First-principles data

Crystal; System; Functional; Remark; Net s spin on the atom (in its PAW sphere) [electrons]; Net p spin on the atom (in its PAW sphere) [electrons]; Net d spin on the atom (in its PAW sphere) [electrons]
low-density non-crystalline InGaZnO4 (mass density 5.53 g/cm³); "Zn atom (neighbours O at 1.94, 1.99, 2.02 and 2.05 Å; nearest metal Ga at 3.07 Å; 3.26 Å from the defect) at an O vacancy (charge +1; the missing O was bonded to 2 In and 1 Ga; nearest metals In at 2.0 Å, Ga at 2.0 Å, In at 2.7 Å, Ga at 2.9 Å and Zn at 3.3 Å)"; LAK on r²SCAN geometries; "a learned potential made the glass; this form is never the stable one in HSE06"; -0.002; -0.002; 0.001